Computed values

r²SCAN with HSE06 band edges gives C on O's site in wurtzite ZnO [P63mc] (remark: an unsure finite-size correction; the host's gap may be too narrow) a transition level above valence band (+4/+3) of 0.42 eV, a transition level below conduction band (+4/+3) of 2.12 eV, a transition level above valence band (+3/+1) of 1.13 eV and a transition level below conduction band (+3/+1) of 1.41 eV.
ωB97M-V//ωB97X-D3(BJ) gives the reactant complex of the gas-phase ligand exchange InCl3 + SiH3N(CH3)2 → In(N(CH3)2)Cl2 + SiH3Cl (singlet) (remark: not checked against measurements) an enthalpy at 298 K relative to the separated reactants of -124.8 kJ/mol.
PBE0-D3(BJ) gives gaseous V(NtBu)(OMe)3 a V-N distance (centre to ligand) of 1.611 Å, a V-O distance (centre to ligand) of 1.769 Å, an intrinsic atomic orbital charge on the central V of 1.39 e and a Bader charge on the central V of 2.18 e.
a collision-limit estimate on ωB97M-V//PBE0-D3(BJ) predicts that the gas-phase reaction AlF → Al + F (remark: not checked against measurements) has a log10 of an upper bound on the high-pressure rate constant in s⁻¹ (200 °C) of -59.4, a log10 of an upper bound on the high-pressure rate constant in s⁻¹ (300 °C) of -46.2 and a log10 of an upper bound on the high-pressure rate constant in s⁻¹ (400 °C) of -37.0.
HSE06 on r²SCAN+rVV10 geometries predicts that a freestanding anatase-phase (I41/amd) TiO₂ nanosheet with (001) faces and 6 cation layers (at -2% biaxial strain, bare) (remark: not checked against measurements; the k-mesh can miss a band edge) has an electron affinity (from the bulk band edge, mean of both faces) of 4.22 eV.
DFT-r2SCAN predicts that a free-standing 1.46 nm diameter [111] nanowire of PtAl [P213] (98 atoms per repeat, as Al49Pt49, 300 K, current along the wire, by projection on atomic spheres) (remark: the k-mesh may miscount a channel) has a share of the ballistic conductance (on the undercoordinated atoms) of 65.0 %.
rev-vdW-DF2 predicts that the band of the rock of NH2 bonded to Si (mixed with the rock of CH3 bonded to Si; 2 modes per cell) at the reacting site after the step N-H* + SiMe3(NMe2) → N-SiMe3* + HNMe2 on Si(100)-(2×1) surface made up of H–Si–Si–NH₂ dimers with all NH₂ groups on one side of the row (1.2 nm² cell) (remark: not checked against measurements; the product may have lower forms) has an infrared intensity (per cell, field normal to the surface) of 5.1 km/mol.
DFT-HSE06 gives Hf₀.₅Zr₀.₅O₂ with the monoclinic P21/c structure, N incorporated on 6.25% of anion sites, O-site vacancies (3.12%) providing charge compensation (stress-free, one quasi-random Hf16Zr16O58N4 cell) a mean static permittivity (at fixed strain) of 17.9, a lowest principal static permittivity (at fixed strain) of 15.8, a middle principal static permittivity (at fixed strain) of 18.8 and a highest principal static permittivity (at fixed strain) of 19.0.
HSE06 (partly with r²SCAN force constants) + T-matrix and Boltzmann transport gives Ga-site vanadium in zinc indium gallium oxide ZnInGaO₄ [#160] (ordered model, charge +2, no free-carrier scattering, 1e20 defects/cm³, averaged over directions) (remark: the same calculation in r2SCAN missed its lab check on dopants that give free carriers; the defect's scattering is probably a little low; the real, disordered material conducts heat much less well) a lattice thermal conductivity at 300 K (with only the defect's force-constant change) of 22.6 W/(m K).
a collision-limit estimate on r²SCAN-D4//PBE0-D3(BJ) predicts that the gas-phase reaction SiHF3 → SiHF2 + F (remark: not checked against measurements) has a log10 of an upper bound on the high-pressure rate constant in s⁻¹ (200 °C) of -55.2, a log10 of an upper bound on the high-pressure rate constant in s⁻¹ (300 °C) of -42.5 and a log10 of an upper bound on the high-pressure rate constant in s⁻¹ (400 °C) of -33.5.
RPBE//rev-vdW-DF2 gives the elementary step MoO₂N* → MoO₂* + N* over Mo/N-terminated β-Mo₂N(001) (remark: this method puts whole depositions too far uphill) a reaction energy (each species adsorbed separately) of -0.40 eV.
rev-vdW-DF2 predicts that the reaction Al(C2H5)2(EtCp)* → Al(C2H5)2* + (EtCp)* on Al/Co-terminated CoAl(110) (remark: this method puts whole depositions too far uphill) has a reaction energy (each species adsorbed separately) of 0.14 eV.
LDA on r²SCAN geometries gives the intrinsic SF on (111) in BN [#216] (with 2×10²⁰ free holes per cm³) (remark: not checked against measurements) a fault energy of 189 mJ/m².
DFT-r2SCAN predicts that a Zn atom (bonded to 4 O; 4.00 Å from the defect) (the higher in coupling of 2 such) at an O vacancy (charge 0; the missing O was bonded to 3 Ga; nearest metals Ga at 1.4 Å, Ga at 1.6 Å, Ga at 2.3 Å, Ga at 3.4 Å and Zn at 3.4 Å) in amorphous Ga-Zn oxide (Ga:Zn = 2:1) (remark: such values missed their lab check; a learned potential made the glass) has a quadrupole coupling C_Q of ⁶⁷Zn of -11.9 MHz and a field-gradient asymmetry η of 0.46.
r²SCAN+rVV10//rev-vdW-DF2 predicts that Al(C₂H₅)(CH₃O)(a) → Al(CH₃O)(a) + C₂H₅(a) at the Al-terminated Al₃Ta(110) surface (remark: this method puts whole depositions too far uphill) has a reaction energy (each species adsorbed separately) of 1.02 eV.
r²SCAN+rVV10 predicts that HfCp(NMe2)3 adsorbed on bare β-Ga2O3(010) (coverage 0.73 per nm², intact) (remark: partly dissociated, with a bond stretched by over 18%; the surface is metastable, as it has a lower form; a bond of the surface opens) has a net Bader charge on the adsorbate of 0.40 e and a vacuum level shift on adsorption of -1.48 eV.
LAK + Boltzmann transport predicts that Al-terminated θ-CuAl2(001) with 16.0 O atoms per nm², deposited at random and annealed (mean of 2 samples, 144 Å² surface cell) (remark: the same calculation in r2SCAN missed its lab check on pure metals) has a diffuseness 1 - p of electron scattering (share of drift momentum lost, 0 if specular) of 0.810 and an added resistivity times thickness per surface of a thick film of 16.38 μΩ cm nm.
harmonic transition-state theory on r²SCAN+rVV10//rev-vdW-DF2 gives the reaction SiCl3F* → SiCl2F* + Cl* on Si-terminated Mo3Si(110) (remark: the same calculation in rev-vdW-DF2 missed its lab check on barriers; DFT didn't follow the whole path) a log10 of the forward rate constant in s⁻¹ (200 °C) of 9.1, a log10 of the forward rate constant in s⁻¹ (300 °C) of 9.6, a log10 of the forward rate constant in s⁻¹ (400 °C) of 10.0, a log10 of the backward rate constant in s⁻¹ (300 °C, per site at unit coverages) of 1.7 and a log10 of the reaction probability per collision from the gas (300 °C) of -2.9.
rev-vdW-DF2//r²SCAN+rVV10 predicts that the reaction Hf(NEtMe)4 → Hf(NEtMe)3* + NEtMe* (dissociative adsorption) on bare Al₂O₃(0001) (α phase) (1.37 nm² cell) (remark: not checked against measurements) has an adsorption energy before reaction (negative if bound) of -5.59 eV, a reaction energy (from the separated reactants to the product) of -5.20 eV and a reaction energy (from the separated reactants to the product, at the best site found) of -5.65 eV.
DD-PBE0 gives N on O's site in amorphous In-Ga-Zn oxide (In:Ga:Zn = 5:1:6) (at an O site originally bonded to Zn at 1.94 Å, Zn at 1.97 Å, Zn at 2.03 Å, In at 2.10 Å) (remark: a learned potential made the glass; not checked against measurements, and a related check on crystals missed; one site in one model) a reaction energy of filling the O vacancy (negative if favourable) (from ½N2, charge 0 when empty and -1 when filled, Fermi level at the conduction band minimum) of 0.84 eV and a reaction energy of filling the O vacancy (negative if favourable) (from ½N2, charge +2 when empty and -1 when filled, Fermi level at the conduction band minimum) of 0.84 eV.
PBE0-D3(BJ)/SMD//B3LYP-D4 with 12 explicit outer waters gives the aqueous half-reaction [Mn(NH3)6]³⁺ + e⁻ ⇌ [Mn(NH3)6]²⁺ (remark: the method's mean absolute error on like measurements is 0.19 V) a standard reduction potential vs SHE of 0.88 V.
HSE06-D3(BJ)//r²SCAN+rVV10 predicts that the reaction O-SiH(NMe2)2* + NH3 → O-SiH(NH2)(NMe2)* + HNMe2 (co-reactant's ligand exchange; following O-H* + SiH(NMe2)3 → O-SiH(NMe2)2* + HNMe2; the grafted Si is bonded to one O of the surface) on SiO₂(101) surface (α-cristobalite) bearing 4.9 OH/nm² as single silanols (1.63 nm² cell) (remark: not checked against measurements) has an adsorption energy before reaction (negative if bound) of -0.70 eV, a reaction energy (from the separated reactants to the separated products) of 0.23 eV, a reaction energy (from the separated reactants to the separated products, at the best site found) of -0.09 eV, a reaction energy (from the separated reactants to the adsorbed products, before desorption) of -0.55 eV and a desorption energy of the gaseous product of 0.77 eV.
RPBE//r²SCAN+rVV10 predicts that the reaction HBr(g) → HBr(surface, split or whole) on amorphous HfO₂ with 0.8 HBr nm⁻² adsorbed on the clean surface (1.20 nm² cell) (remark: not checked against measurements; one patch of a glass that a learned potential made) has a mean reaction energy (from zero up to this coverage) of -1.82 eV.
r²SCAN+rVV10 gives Cu_3 supported on non-terminated Ge(100) with a p(2×2) buckled-dimer structure (lowest form found, unreacted with the surface) (remark: this method missed its lab check; may include a change of the surface itself; an atom lies within the surface) an energy per atom relative to the bulk metal of 0.80 eV and a binding energy per atom against free atoms (positive if bound) of 3.33 eV.